Computed values

bare Cu(100) following sulfur adsorption, 3.9 × 10¹⁴ cm⁻² S added, 1.01 nm² slab cell by r2SCAN+rVV10 (remark: from a provisional projection) => mean ICOHP of the intact Cu–Cu back bonds before modification, for surface Cu bonded to 1 S of the added atoms -0.91 eV, mean ICOHP of the intact Cu–Cu back bonds after modification, for surface Cu bonded to 1 added S -0.82 eV
Cu2O(111) slab with 7.3 HCl per nm² adsorbed on its originally bare surface, 1.24 nm² slab cell by r2SCAN+rVV10 (remark: a rebuilt layer, which a real surface needn't reach; from a provisional projection) => mean ICOHP in the starting surface of the oxygen–copper back bonds that remain intact, surface O subsequently bonded to 1 added H -3.00 eV, average O-Cu back-bond ICOHP after surface modification (unbroken bonds, surface O with 1 added H) -2.55 eV